Simulation summary

α-Si3N4 in P31c, Pt on Si's site, on the 6c site with 4 N neighbours at a mean 1.74 Å by DD-RSH-CAM -> nearest-neighbour distance dNN of Pt (neighbour: N), charge -4 2.04 Å, displacement of Pt from the lattice site in charge state -4 0.79 Å
ordered Ga₀.₁₂₅Al₀.₈₇₅N in Cm, platinum atom occupying an aluminum lattice site, an ordered alloy, on the 2a site with 4 N neighbours at a mean 1.90 Å by r2SCAN -> nearest-neighbour distance dNN of Pt (neighbour: N), charge -3 2.12 Å, displacement of Pt from the lattice site in charge state -3 0.58 Å